Simulation summary

## Be-substituted rocksalt MgO (2 Be_Mg per 16-f.u. cell), single SQS, (111) film under +1% biaxial strain, space group P1
HSE06 on r2SCAN+rVV10 geometries results
remark: not checked against measurements
calculated band gap: 6.26 eV

## Li and Al co-doped wurtzite ZnO (25% and 25% of cation sites, respectively), fully relaxed, single Zn$_{24}$Li$_{12}$Al$_{12}$O$_{48}$ SQS
LDA results
remark: the same calculation in HSE06 missed its lab check
calculated band gap (counting any defect levels): 1.27 eV

## polar orthorhombic (Pca21) Hf0.5Zr0.5O2 with Sc on 6.25% of the cation sites and compensating vacancies on 1.56% of the O sites, (001) film at -3% biaxial strain, one quasi-random Hf15Zr15Sc2O63 cell, uniform polarization reversal through the tetragonal structure
HSE06 on r2SCAN+rVV10 geometries results
calculated band gap (at the transition state): 5.47 eV

## Zn and V co-doped wurtzite AlN (33.3% and 16.7% of cation sites, respectively), fully relaxed, single Al$_{24}$Zn$_{16}$V$_8$N$_{48}$ SQS
HSE06 results
remark: this method missed its lab check
calculated band gap (counting any defect levels): 1.23 eV

## Hf$_{0.5}$Zr$_{0.5}$O$_2$ (polar orthorhombic, Pca2_1) co-doped with La on 6.25% and Ti on 3.12% of cation sites, with charge-compensating vacancies on 1.56% of the O sublattice, fully relaxed, single Zr$_{15}$Hf$_{14}$La$_2$TiO$_{63}$ SQS
r2SCAN+rVV10 results
remark: not checked against measurements
calculated band gap (counting any defect levels): 3.39 eV

## polar orthorhombic ZrO$_2$ (space group 29) with a cation-site Ce fraction of 6.25%, in-plane lattice fixed to the polar phase's (001) plane at -1% biaxial strain, most stable orientation of this phase, one Zr$_{30}$Ce$_2$O$_{64}$ special quasirandom structure
LDA results
remark: not checked against measurements
calculated band gap (counting any defect levels): 2.19 eV

## monoclinic (P21/c) Hf0.5Zr0.5O2 with Y on 12.5% of the cation sites and compensating vacancies on 3.12% of the O sites, clamped to the polar phase's (001) plane at +2% biaxial strain, in its own lowest orientation, one quasi-random Hf14Zr14Y4O62 cell
HSE06 on r2SCAN+rVV10 geometries results
remark: not checked against measurements
calculated band gap (counting any defect levels): 5.16 eV

## Zn and Ge co-doped wurtzite AlN (8.33% and 8.33% of cation sites, respectively), fully relaxed, single Al$_{40}$Zn$_4$Ge$_4$N$_{48}$ SQS
HSE06 results
remark: this method missed its lab check
calculated band gap (counting any defect levels): 4.19 eV